Simulation summary

formula & case & functional & remark & ²H C_Q [MHz] & quadrupole asymmetry parameter η \\
\hline
amorphous InZnO_x (In/Zn = 1/1) & H atom (neighbours Zn at 1.60 Å (which has 3 O), In at 2.02 Å (5 O); nearest O at 2.38 and 2.69 Å) at interstitial H (charge -1; as H on metal; nearest metals Zn at 1.6 Å, In at 2.0 Å, Zn at 2.4 Å, Zn at 2.7 Å and Zn at 3.1 Å) & r2SCAN & such values missed their lab check, which had only other elements; a learned potential made the glass; usually not the lowest form at this charge; includes a lasting rearrangement of the glass & 0.058 & 0.26 \\
amorphous InGaO_x (In/Ga = 2/1) & H atom (of a hydroxyl; nearest O at 1.006 and 1.57 Å; its O has In at 2.09 Å (which has 7 O), In at 2.19 Å (6 O), In at 2.36 Å (6 O)) at interstitial H (charge +1; as a hydroxyl; nearest metals In at 2.3 Å, In at 2.5 Å, In at 2.8 Å, In at 2.8 Å and In at 2.8 Å) & LAK on r2SCAN geometries & such values missed their lab check, which had only other elements; a learned potential made the glass & 0.170 & 0.06 \\
amorphous In-Zn oxide (In:Zn = 5:1) & H atom (neighbours In at 1.74 Å (which has 5 O), In at 1.83 Å (5 O); nearest O at 2.52 and 2.60 Å) at interstitial H (charge -1; as H on metal; nearest metals In at 1.7 Å, In at 1.8 Å, In at 2.7 Å, Zn at 3.4 Å and Zn at 3.6 Å) & HSE06 on r2SCAN geometries & such values missed their lab check, which had only other elements; a learned potential made the glass; usually not the lowest form at this charge & 0.101 & 0.17 \\